Simulation summary

InGaZnO$_{4}$:Re (R3m, 11.1% substitution on the Zn site, [Re] = 1.4×10²¹ cm⁻³), crystal with Ga and Zn in separate layers, neutral periodic doping, lattice not relaxed after doping (undoped r2SCAN), site symmetry 1, without SOC / HSE06 on r²SCAN geometries (remark: not checked against measurements; another form is close in energy, and other methods may prefer it) / mean position of the second-lowest minority-spin-channel Re-d state in the conduction band with respect to the valence-band top: 6.15 eV / second-lowest minority-spin Re d conduction-band level, bottom above the VBM: 6.07 eV / E$_{top}$ of the second-lowest minority-spin Re-d resonance in the conduction band, relative to the valence-band maximum: 6.24 eV / rhenium (Re) d level filling, second-lowest minority-spin level in the conduction band: 0.0 % / Re-projected weight of the second-lowest minority-spin Re d level in the conduction band: 54 %